Calculated properties

| Crystal | System | Method | Remark | Result |
|---|---|---|---|---|
| bromine-passivated Ge(100)-2×1 surface with one bromine atom on each dimer atom | etch step (*Ge)2(*GeBr)GeBr + H2O(g) → (*Ge)2(*GeBr)Ge(OH) + HBr(g) (H2O replacing Br), periodic slab with a lateral area of 1.28 nm² | HSE06-D3(BJ)//r2SCAN+rVV10 | its k-points omit Γ, so the gap may be too wide | E_LUMO − E_vac of the slab (after the step, any gaseous product desorbed) -4.64 eV |
| H/Si(110) at a coverage of one H on every top-layer Si atom | etch step (*Si)(*SiH)2SiH + H2O(g) + NH3(g) → (*Si)(*SiH)2Si(OH) + H2(g) + NH3(g) (H2O replacing H, with NH3 as the proton's relay), periodic slab with a lateral area of 1.25 nm² | r2SCAN+rVV10 | its k-points omit Γ, so the gap may be too wide | E_LUMO − E_vac of the slab (after the step, any gaseous product desorbed) -3.31 eV |
| α-cristobalite SiO₂(101) at a hydroxyl coverage of 4.9 nm⁻² (one OH per silanol Si) | reaction O-GaEt2* + H2O2 → O-GaEt(OOH)* + C2H6 (co-reactant's ligand exchange; following O-H* + GaEt3 → O-GaEt2* + C2H6; the grafted Ga is bonded to one O and one OH of the surface), periodic cell with a 1.63 nm² cross section | HSE06-D3(BJ)//r2SCAN+rVV10 | - | E_LUMO of the reacted slab vs. vacuum (any gas-phase product removed) -1.54 eV |